Computed values

When CeThO4 (space group P4/mmm) is calculated with r²SCAN, the shear modulus is 83 GPa and the Young's modulus is 218 GPa.
When B3NO6 (space group C2) is calculated with r²SCAN, the shear modulus is 1 GPa and the Young's modulus is 1 GPa.
We ran r2SCAN+rVV10 on rock-salt tin monophosphide (space group Fm-3m) and found that its shear modulus is 50 GPa and its Young's modulus is 126 GPa.
We ran r²SCAN on Cs2BaI4 (space group R-3) and found that its shear modulus is 5 GPa and its Young's modulus is 12 GPa.
When ZnTiN2 (space group P-4m2) is calculated with r²SCAN, the shear modulus is 65 GPa and the Young's modulus is 173 GPa.
When intermetallic TaV4Mn (space group F-43m) is calculated with r²SCAN, the shear modulus is 69 GPa and the Young's modulus is 182 GPa.
We ran r²SCAN on intermetallic NbVMn4 (space group F-43m) and found that its shear modulus is 82 GPa and its Young's modulus is 192 GPa.
When copper magnesium molybdenum nitride (CuMg4Mo6N12) (space group P312) is calculated with GGA-PBEsol, the shear modulus is 88 GPa and the Young's modulus is 234 GPa.
When intermetallic YCu4In (space group F-43m) is calculated with r²SCAN, the shear modulus is 56.9 GPa and the Young's modulus is 146 GPa.
When NbMoFeRu3ZnSn (space group P4/nmm) is calculated with GGA-PBEsol, the shear modulus is 94 GPa and the Young's modulus is 250 GPa.
We ran r²SCAN on sodium scandium telluride (NaScTe2) (space group R-3m) and found that its shear modulus is 23 GPa and its Young's modulus is 56 GPa.
When Re5B7 (space group P-6m2) (no spin) is calculated with r²SCAN, the shear modulus is 267 GPa and the Young's modulus is 642 GPa.
When molybdenum manganese carbide (Mo9Mn3C4) (space group P63/mmc) is calculated with r²SCAN, the shear modulus is 100 GPa and the Young's modulus is 255 GPa.
We ran r²SCAN on Na5LiB6O12 (space group C2) and found that its shear modulus is 97 GPa and its Young's modulus is 243 GPa.
When tantalum technetium osmium germanide (TaTcOsGe) (space group F-43m) is calculated with r2SCAN+rVV10, the shear modulus is 111 GPa and the Young's modulus is 295 GPa.
We ran r²SCAN on intermetallic Nb2MnAl5 (space group P4/nmm) and found that its shear modulus is 97 GPa and its Young's modulus is 233 GPa.
When intermetallic Mn4RhAl (space group Amm2) is calculated with r²SCAN, the shear modulus is 54 GPa and the Young's modulus is 139 GPa.
When cadmium selenide (space group I432) is calculated with r2SCAN+rVV10, the shear modulus is 5 GPa and the Young's modulus is 15 GPa. In experiments on CdSe (P63mc), the shear modulus is 15 GPa (polycrystal, 298 K) and the Young's modulus is 50 GPa.
When Sr4BiSbTe (space group I212121) is calculated with r2SCAN+rVV10, the shear modulus is 22 GPa and the Young's modulus is 55 GPa.
When In13P11S3 (space group Cc) is calculated with r2SCAN+rVV10, the shear modulus is 28 GPa and the Young's modulus is 72 GPa.
We ran r²SCAN on magnesium tantalum nitride (MgTa2N4) (space group Cc) and found that its shear modulus is 72 GPa and its Young's modulus is 191 GPa.
We ran r²SCAN on high-pressure delta-vanadium pentoxide and found that its shear modulus is 65 GPa and its Young's modulus is 167 GPa.
We ran r²SCAN on SnGe3O8 (space group Immm) and found that its shear modulus is 125 GPa and its Young's modulus is 319 GPa.
When NaBi (space group P4/mmm) is calculated with r2SCAN+rVV10, the shear modulus is 16 GPa and the Young's modulus is 41 GPa.
When lithium magnesium iron arsenide (Li3MgFe4As4) (space group Pmm2) is calculated with r²SCAN, the shear modulus is 40 GPa and the Young's modulus is 100 GPa.
When GaMo2O6 (space group P42/mnm) is calculated with r²SCAN, the shear modulus is 124 GPa and the Young's modulus is 320 GPa.
We ran r2SCAN+rVV10 on mercury zinc telluride (Hg3ZnTe4) (space group I-42m) and found that its shear modulus is 16 GPa and its Young's modulus is 42 GPa.
When Nb15Al3Sn2 (space group P2/m) is calculated with r²SCAN, the shear modulus is 67 GPa and the Young's modulus is 178 GPa.
When rubidium silver palladium selenide (RbAgPdSe2) (space group P21/m) is calculated with r2SCAN+rVV10, the shear modulus is 15 GPa and the Young's modulus is 40 GPa.
When manganese cobaltite (space group P4122) is calculated with r2SCAN+U, the shear modulus is 68 GPa and the Young's modulus is 180 GPa.
When Ba2Mn2OSe2F2 (space group I4/mmm) is calculated with r²SCAN, the shear modulus is 33 GPa and the Young's modulus is 86 GPa.
When BaGeTeO6 (space group P312) is calculated with r²SCAN, the shear modulus is 49 GPa and the Young's modulus is 128 GPa.